Computed values

VF2 [P42/mnm], +0.5% biaxial strain in the (001) plane by TPSS → magnetic moment 1.00 μB per atom
Y₃Si₆N₁₁ [P4bm] by HSE06@PBE → calculated smallest direct gap 4.458 eV
Ti₃SeS₂ [P6̄m2] by GFN1-xTB (tight binding) → bulk modulus 82 GPa
AuPd2Ge [Fm-3m] by PBEsol → density 12.93 g/cm³, mean distance to the nearest neighbour 2.720 Å, lattice constant a 6.281 Å, mean distance from the Au site to its 8 nearest neighbours 2.720 Å